crystal	symmetry	system	functional	remark	bulk modulus B_0 [GPa]
cubic SnK2I6	-	-	PET-MAD-S 1.6 (machine-learned potential)	-	12
ZnLaSb	P6_3/mmc	-	PET-MAD-S 1.6 (machine-learned potential)	doubtful: it relaxed to a cell whose proportions differ from the given one's by over 8%	54
ordered Cd0.8Zn0.2S	I-4m2	-	DFT-PBEsol	-	65
SnAl2ZnO6	R3	ordered R3 structure with 77% unlike-atom pairs	rigid-ion Morse (force field)	-	213
Au3VSSe3	R3m	-	DFT-PBEsol	-	38
PdFe7	I4/mmm	-	SevenNet-0 (machine-learned potential)	-	163
YbRbSe2	P6_3/mmc	with the lattice vectors of KYbSe2	DFT (r2SCAN)	-	53
ZnGa2Po4	Ama2	-	PET-MAD-S 1.6 (machine-learned potential)	-	31
Pt3Si4	C2/m	-	MACE-MPA-0 (machine-learned potential)	-	170
Sr2PtO4	Cmmm	-	DFT-PBEsol	-	98
VCuGa2	P4/mmm	-	DFT (r2SCAN)	-	150
MgHfNi4	F-43m	-	DFT-PBEsol	-	174